Calculated properties

Compound & Symmetry & System & Functional & Remark & Lowest principal value of the elastic dipole (positive if it expands the crystal) (charge 0) [eV] & Middle principal value of the elastic dipole (positive if it expands the crystal) (charge 0) [eV] & Highest principal value of the elastic dipole (positive if it expands the crystal) (charge 0) [eV] \\
\hline
rutile GeO2 & P42/mnm & F on O's site next to N on O's site, in its lowest form at each charge & r2SCAN & not checked against measurements & 1.4 & 5.9 & 9.2 \\